{"formula": "scheelite hafnium germanate", "xc": "DFT-PBE", "lattice parameter a [Å]": 4.888, "lattice constant c [Å]": 10.59, "ρ [g/cm3]": 8.269, "average nearest-neighbor distance [Å]": 1.851, "shortest interatomic distance [Å]": 1.795, "experiment": "a = 4.862 Å (scheelite, X-ray diffraction)"}